A neutral N vacancy in Sc3GaN (space group Pm-3m) (35-atom cell, from the pure elements) was studied in r2SCAN, where its defect formation energy equals 5.46 eV. calcium yttrium silver sulfide (CaYAgS3) (space group #11) was studied in r2SCAN, where its hole effective mass (harmonic mean over directions) equals 0.579 m₀. Within PBEsol, the point defect Au_Ge in titanium germanide (Ti5Ge3) (space group #193) (substituted fraction x = 1/12) is found to have a density of states within about 0.4 eV of the Fermi energy of 0.780 states/eV per atom. Within PBEsol, Cs2PdTe2 (space group Immm) is found to have an electron effective mass of 0.62 m₀. hafnium zirconium vanadium selenide (HfZrVSe6) (space group #146) was studied in HSE12s, where its maximum local spin moment equals 1.867 Bohr magnetons. Within r2SCAN+rVV10, the point defect In_Co in CoGa2S4 (cobalt thiogallate) (space group #82) (doped with 20% indium) is found to have a net spin magnetic moment per cell of 11 Bohr magnetons and a maximum local spin moment of 2.269 Bohr magnetons. The point defect Nb_Hf in Hf2Si (dihafnium silicide) (space group #140) (doped with 6.25% niobium) was studied in r2SCAN, where its density of states within about 0.4 eV of the Fermi energy equals 0.388 states/eV per atom. A (11-20) slab of hafnium carbide (Hf3C2) (space group #166) (6.5 Å thick film) was studied in PBEsol, where its electron work function equals 3.33 eV.